Formula	Case	Theory	Remark	¹⁷O C_Q [MHz]	Asymmetry parameter η of the electric field gradient tensor
a-InGaZnO4 obtained at a quenching rate of 270 K ps⁻¹	O atom (bonded to 2 Ga and 1 Zn; 3.64 Å from the defect) at an O vacancy (charge +2; the missing O was bonded to 1 In and 2 Ga; nearest metals Ga at 2.1 Å, In at 2.2 Å, Ga at 2.4 Å, Zn at 3.0 Å and Ga at 3.0 Å)	r2SCAN meta-GGA	such values missed their lab check; a learned potential made the glass; includes a lasting rearrangement of the glass	4.99	0.55